Calculated properties

compound; symmetry; system; method; lowest energy change on exchanging the positions of two dissimilar atoms [eV]
Fe3Ni3Pt2; No. 47; -; DFT-r2SCAN; 0.16
Sc5Pd2Bi; No. 140; -; DFT-r2SCAN; 0.90
chalcopyrite AgGaSe2; No. 122; -; DFT-HSE06; 1.57
ZrMnGe; Pnma; -; DFT-r2SCAN; 2.58
LaNi4Cu; P-6m2; -; DFT-r2SCAN; -0.01
Ti2Co3Pt3; Pmmm; -; DFT-r2SCAN; 0.13
L12 Fe3Ga; -; elements: metals; DFT-r2SCAN; 1.33
Mn4Fe3Al; No. 8; elements: metals; DFT-r2SCAN; -0.09
RhPt2; No. 139; -; DFT-r2SCAN; 0.11
Mn2Ni; Immm; elements: metals; DFT-r2SCAN; 0.83
PtSnTe; Pca21; -; DFT-r2SCAN; 0.68
AgHg2InS4; No. 8; -; DFT-r2SCAN; -0.07